Simulation summary

compound & space group & system & theory & result \\
\hline
orthorhombic Fe$_2$Ir (010) & Cmcm, No. 63 & - & r²SCAN & H adsorption energy (r2SCAN) -0.65 eV; S adsorption energy (r2SCAN) -1.88 eV; r2SCAN adsorption energy of H relative to that of S 1.23 eV \\
stannite Cu$_2$CdGeTe$_4$ (001) & - & - & r²SCAN & H adsorption energy (r2SCAN) 0.92 eV; S adsorption energy (r2SCAN) 0.67 eV; r2SCAN adsorption energy of H relative to that of S 0.25 eV \\
trigonal Pt$_2$Bi$_3$Te (0001) & P$\bar{3}$m1, No. 164 & - & r²SCAN & H adsorption energy (r2SCAN) 0.54 eV; O adsorption energy (r2SCAN) 1.59 eV; r2SCAN adsorption energy of H relative to that of O -1.05 eV \\
orthorhombic uranium metal (110) & - & - & r²SCAN & H adsorption energy (r2SCAN) -0.59 eV; S adsorption energy (r2SCAN) -2.965 eV; r2SCAN adsorption energy of H relative to that of S 2.38 eV \\
rutile-type iridium oxide (110) & - & - & r²SCAN & H adsorption energy (r2SCAN) -1.384 eV \\
tetragonal Ag$_2$MnGeTe$_4$ (001) & I$\bar{4}$2m, No. 121 & - & r²SCAN & H adsorption energy (r2SCAN) 0.55 eV; N adsorption energy (r2SCAN) 2.62 eV; r2SCAN adsorption energy of H relative to that of N -2.07 eV \\
orthorhombic Hf$_2$VFeAl$_2$ (110) & Cmcm, No. 63 & slab: large & r²SCAN & H adsorption energy (r2SCAN) -0.92 eV; S adsorption energy (r2SCAN) -3.07 eV; r2SCAN adsorption energy of H relative to that of S 2.15 eV \\
orthorhombic NbAl (010) & Cmmm, No. 65 & - & r²SCAN & H adsorption energy (r2SCAN) -0.248 eV \\
tetragonal Mg$_2$Pd$_5$Cu (112) & P4/mmm, No. 123 & slab: large & r²SCAN & H adsorption energy (r2SCAN) -0.69 eV; S adsorption energy (r2SCAN) -1.716 eV; r2SCAN adsorption energy of H relative to that of S 1.02 eV \\
CaCu5-type SrCu$_5$ (10$\bar{1}$0) & - & - & r²SCAN & H adsorption energy (r2SCAN) -0.72 eV; S adsorption energy (r2SCAN) -2.70 eV; r2SCAN adsorption energy of H relative to that of S 1.97 eV \\
half-Heusler TiFeSb (111) & - & - & r²SCAN & H adsorption energy (r2SCAN) -1.09 eV; S adsorption energy (r2SCAN) -3.80 eV; r2SCAN adsorption energy of H relative to that of S 2.70 eV \\
hexagonal Ti$_2$CS (0001) & P6$_3$/mmc, No. 194 & - & r²SCAN & H adsorption energy (r2SCAN) -1.05 eV; E$_{ads}$ of OH (r2SCAN) -2.594 eV; r2SCAN adsorption energy of H relative to that of OH 1.55 eV \\
spinel ZnV$_2$O$_4$ (110) & - & slab: large & r²SCAN & H adsorption energy (r2SCAN) -0.81 eV; N adsorption energy (r2SCAN) 0.92 eV; r2SCAN adsorption energy of H relative to that of N -1.735 eV \\
orthorhombic Pd$_4$AlSb (001) & Pnma, No. 62 & - & r²SCAN & H adsorption energy (r2SCAN) -0.46 eV; S adsorption energy (r2SCAN) -1.241 eV; r2SCAN adsorption energy of H relative to that of S 0.78 eV \\
cubic PdAsSe (100) & P2$_1$3, No. 198 & - & r²SCAN & H adsorption energy (r2SCAN) 0.049 eV; E$_{ads}$ of CO (r2SCAN) -0.42 eV; r2SCAN adsorption energy of H relative to that of CO 0.46 eV \\
tetragonal Ta$_4$Fe$_4$Si$_7$ (100) & I4/mmm, No. 139 & - & r²SCAN & H adsorption energy (r2SCAN) -1.02 eV \\